Simulation summary

formula  symmetry  case  functional  remark  result
NiAs-type NiTe  P63/mmc  -  r²SCAN  -  bare in-plane plasma frequency ω_p,ab 5.340 eV; direction-averaged resistivity scaling figure of merit (ρ_0λ) 8.267 10⁻¹⁶ Ω m²; ρλ figure of merit for basal-plane transport 10.01 10⁻¹⁶ Ω m²; bulk resistivity × MFP, c direction 6.130 10⁻¹⁶ Ω m²
Zr2TiC3  P-3m1  -  r²SCAN  doubtful  bare in-plane plasma frequency ω_p,ab 3.412 eV
Mo3Ti2  #166  -  PBEsol  doubtful  bare in-plane plasma frequency ω_p,ab 4.126 eV
SrAl2Si2  P-3m1  -  PBEsol  doubtful  bare in-plane plasma frequency ω_p,ab 2.343 eV
HfN3Zr2  #164  -  PBEsol  doubtful  bare in-plane plasma frequency ω_p,ab 8.291 eV
Ti2Cd  I4/mmm  +1.6% biaxial strain in the (001) plane, other dimensions held  PBEsol  doubtful  bare in-plane plasma frequency ω_p,ab 3.158 eV
AlGeLa  #109  (001) biaxial strain, ε = +3.6%  r²SCAN  doubtful  bare in-plane plasma frequency ω_p,ab 2.426 eV; ω_p ∥ c 1.670 eV
β-AlLi  -  uniaxially strained by -1.5% along [111]  PBEsol  doubtful  bare in-plane plasma frequency ω_p,ab 3.179 eV
CoTe  #194  -  PBEsol  doubtful  bare in-plane plasma frequency ω_p,ab 4.769 eV
SrSi2  R-3m  -  PBEsol  doubtful  bare in-plane plasma frequency ω_p,ab 2.038 eV
BaSi2  #164  using the CaSi2 cell parameters  r²SCAN  doubtful  bare in-plane plasma frequency ω_p,ab 5.005 eV